A H interstitial in zinc-blende GaAs [F-43m, #216] (charge state +1, C_3v symmetry) was studied in r²SCAN, where its bond length H-As (at the defect, 64-site cell, one k-point) equals 1.533 Å and its net spin moment equals 0 μB.